DFT results

When the (001) surface plane of orthorhombic Sn₂CuAu in Pnnm, No. 58 (6.5 Å film) is calculated with DFT (PBE), the mean nearest-neighbor separation is 2.711 Å, the slab thickness between the outermost nuclei is 4.450 Å and the shortest interatomic contact is 2.664 Å.
We ran DFT (PBE) on the (110) surface of ZrTiN2 in P4/mmm (6.7 Å film) and found that its mean nearest-neighbor separation is 2.152 Å, its slab thickness between the outermost nuclei is 4.640 Å and its shortest interatomic contact is 2.010 Å.
We ran DFT (r2SCAN) on the (010) surface plane of monoclinic WTa in P2/m, No. 10 (11.3 Å film) and found that its mean nearest-neighbor separation is 2.717 Å, its slab thickness between the outermost nuclei is 9.143 Å and its shortest interatomic contact is 2.673 Å.
We ran DFT (r2SCAN) on the (001) surface plane of wulfenite (MoPbO₄) (12.0 Å film) and found that its mean nearest-neighbor separation is 1.893 Å, its slab thickness between the outermost nuclei is 10.78 Å and its shortest interatomic contact is 1.731 Å.
When the (010) surface of TiNiGe in Pnma (7.5 Å film) is calculated with DFT (r2SCAN), the mean nearest-neighbor separation is 2.380 Å, the slab thickness between the outermost nuclei is 6.055 Å and the shortest interatomic contact is 2.311 Å.
We ran DFT-LDA on the (112̄0) surface plane of rhombohedral Ba₂PCl in R3̄m, No. 166 (4.6 Å film) and found that its mean nearest-neighbor separation is 2.935 Å, its slab thickness between the outermost nuclei is 2.026 Å and its shortest interatomic contact is 2.918 Å.
We ran DFT (r2SCAN) on the (001) surface of Mg4Zn3O7 in C2/m (13.4 Å film) and found that its mean nearest-neighbor separation is 2.044 Å, its slab thickness between the outermost nuclei is 12.21 Å and its shortest interatomic contact is 1.959 Å.
We ran PBE+D3(BJ) on a two-dimensional (2D) nanosheet of monoclinic CuTe₂Cl in P2₁/c, No. 14 (3 layers) and found that its mean nearest-neighbor separation is 2.435 Å, its distance between the outermost atomic planes is 13.50 Å and its mean interlayer distance is 5.305 Å.
When a two-dimensional (2D) nanosheet of rhombohedral ScSbSe₂Te in R3m, No. 160 (3 layers) is calculated with PBE+D3(BJ), the mean nearest-neighbor separation is 2.763 Å, the distance between the outermost atomic planes is 25.96 Å and the mean interlayer distance is 9.589 Å.
We ran DFT (PBE) on the (112̄0) surface plane of rhombohedral SnZnN₂ in R3m, No. 160 (3.4 Å film) and found that its mean nearest-neighbor separation is 1.943 Å, its slab thickness between the outermost nuclei is 1.878 Å and its shortest interatomic contact is 1.920 Å.
When the (100) surface of HfZr5N6 in C2/m (20.7 Å film) is calculated with DFT (PBE), the mean nearest-neighbor separation is 2.256 Å, the slab thickness between the outermost nuclei is 18.52 Å and the shortest interatomic contact is 2.168 Å.
We ran DFT (r2SCAN) on the (100) surface plane of tetragonal InCr₂ in I4/mmm, No. 139 (9.0 Å film) and found that its mean nearest-neighbor separation is 2.360 Å, its slab thickness between the outermost nuclei is 8.300 Å and its shortest interatomic contact is 2.118 Å.
We ran DFT (r2SCAN) on the (010) surface plane of orthorhombic IrGe in Pnma, No. 62 (3.6 Å film) and found that its mean nearest-neighbor separation is 2.420 Å, its slab thickness between the outermost nuclei is 2.420 Å and its shortest interatomic contact is 2.420 Å.
When the (11-20) surface of CdZn4S3Te2 in R3m (6.2 Å film) is calculated with DFT (PBE), the mean nearest-neighbor separation is 2.389 Å, the slab thickness between the outermost nuclei is 4.835 Å and the shortest interatomic contact is 2.264 Å.
We ran DFT (PBEsol) on the (100) surface of ScGaO3 in C2/m (6.3 Å film) and found that its mean nearest-neighbor separation is 1.881 Å, its slab thickness between the outermost nuclei is 4.159 Å and its shortest interatomic contact is 1.834 Å.
When the (010) surface plane of orthorhombic FeNi in Cmmm, No. 65 (5.4 Å film) is calculated with DFT (PBE), the mean nearest-neighbor separation is 2.484 Å, the slab thickness between the outermost nuclei is 3.540 Å and the shortest interatomic contact is 2.471 Å.
When the (112̄0) surface plane of hexagonal WZrC₂ in P6̄m2, No. 187 (4.6 Å film) is calculated with DFT (PBEsol), the mean nearest-neighbor separation is 2.050 Å, the slab thickness between the outermost nuclei is 3.179 Å and the shortest interatomic contact is 1.979 Å.
We ran DFT (PBEsol) on the (100) surface plane of C54 TiGe₂ (3.7 Å film) and found that its mean nearest-neighbor separation is 2.522 Å, its slab thickness between the outermost nuclei is 2.396 Å and its shortest interatomic contact is 2.447 Å.
We ran DFT (PBEsol) on a film with its surfaces parallel to the (110) planes of NiPtGeSi (about 7 Å thick ({110} on the underlying tetragonal axes), with Hf for the outermost Ge) and found that its mean nearest-neighbor separation is 2.349 Å, its distance between the outermost atomic planes is 5.511 Å and its substituent–host nearest-neighbor distance in the film is 2.411 Å.
When the (110) surface of Fe3C2 in I4/mmm (6.0 Å film) is calculated with DFT (PBE), the mean nearest-neighbor separation is 1.878 Å, the slab thickness between the outermost nuclei is 4.174 Å and the shortest interatomic contact is 1.837 Å.
When the (010) surface of MnIrSi in Pnma (7.7 Å film) is calculated with DFT (PBE), the mean nearest-neighbor separation is 2.438 Å, the slab thickness between the outermost nuclei is 6.056 Å and the shortest interatomic contact is 2.357 Å.
When the (100) surface plane of orthorhombic BiLiSeTe in Pmn2₁, No. 31 (8.9 Å film) is calculated with DFT (PBEsol), the mean nearest-neighbor separation is 2.629 Å, the slab thickness between the outermost nuclei is 7.304 Å and the shortest interatomic contact is 2.438 Å.
We ran DFT (PBEsol) on the (010) surface plane of cerussite (PbCO₃) in Pnma, No. 62 (7.7 Å film) and found that its mean nearest-neighbor separation is 1.517 Å, its slab thickness between the outermost nuclei is 7.269 Å and its shortest interatomic contact is 1.248 Å.
We ran DFT (PBEsol) on the (001) surface plane of monoclinic ordered TiSi₀.₅Ge₁.₅ in P2/c, No. 13 (8.7 Å film) and found that its mean nearest-neighbor separation is 2.561 Å, its slab thickness between the outermost nuclei is 6.906 Å and its shortest interatomic contact is 2.437 Å.
We ran DFT (PBE) on the (100) surface of LiLaTiO4 in P4/nmm (9.4 Å film) and found that its mean nearest-neighbor separation is 2.022 Å, its slab thickness between the outermost nuclei is 8.149 Å and its shortest interatomic contact is 1.766 Å.
We ran DFT (PBEsol) on the (101̄1) surface plane of rhombohedral GeSb₂Te₄ in R3̄m, No. 166 (11.0 Å film) and found that its mean nearest-neighbor separation is 2.847 Å and its shortest interatomic contact is 2.724 Å.
When the (110) surface plane of tetragonal Mo₃Nb₂ in I4/mmm, No. 139 (9.0 Å film) is calculated with DFT (r2SCAN), the mean nearest-neighbor separation is 2.675 Å, the slab thickness between the outermost nuclei is 6.792 Å and the shortest interatomic contact is 2.621 Å.
When the (100) surface of CoNi2Si6 in I4/mmm (5.7 Å film) is calculated with DFT (PBEsol), the mean nearest-neighbor separation is 2.299 Å, the slab thickness between the outermost nuclei is 3.908 Å and the shortest interatomic contact is 2.265 Å.
When a film with its surfaces parallel to the (001) planes of MoTi (about 10 Å thick ({211} on the underlying cubic axes), with Hf for the outermost Ti) is calculated with DFT (PBE), the mean nearest-neighbor separation is 2.666 Å, the distance between the outermost atomic planes is 8.954 Å and the substituent–host nearest-neighbor distance in the film is 2.670 Å.
When the (001) surface plane of orthorhombic CdZnNa₄S₄ in I222, No. 23 (16.3 Å film) is calculated with DFT (r2SCAN), the mean nearest-neighbor separation is 2.549 Å, the slab thickness between the outermost nuclei is 13.78 Å and the shortest interatomic contact is 2.376 Å.
When a two-dimensional (2D) nanosheet of rhombohedral Bi₂ZnTe₄ in R3̄m, No. 166 (1 layer) is calculated with rev-vdW-DF2, the mean nearest-neighbor separation is 2.990 Å, the distance between the outermost atomic planes is 10.84 Å and the length of lattice vector a is 4.307 Å.
We ran DFT (PBEsol) on the (001) surface plane of monoclinic Al₂Ga₂SiO₈ in C2/m, No. 12 (22.3 Å film) and found that its mean nearest-neighbor separation is 1.805 Å, its slab thickness between the outermost nuclei is 21.76 Å and its shortest interatomic contact is 1.731 Å.